First-principles data

monoclinic GaAlNSb (P2/m) / DFT (r2SCAN) / mean distance from the N site to its 4 nearest neighbours: 2.166 Å
monoclinic In3Ga2N2As3 (Cm) / DFT (r2SCAN) / mean distance from the N site to its 4 nearest neighbours: 2.169 Å